| compound | system | theory | remark | reaction energy with each species adsorbed separately [eV] |
|---|---|---|---|---|
| surface reaction CuO(hfac)(ads) → CuO(ads) + hfac(ads) on Cu(111) | hfac: hexafluoroacetylacetonate | rev-vdW-DF2 | this method puts whole depositions too far uphill | 0.88 |